We ran r²SCAN+rVV10 on hexagonal YAlO₃ (remark: doubtful: it includes the strain energy of another functional's geometry) and found that its energy per atom referenced to the I4/mcm structure is 87.56 meV per atom.

When cubic LaAlO₃ (Pm3̄m) is calculated with SevenNet-l3i5 (machine-learned potential), the energy per atom referenced to the I4/mcm structure is 5.84 meV per atom.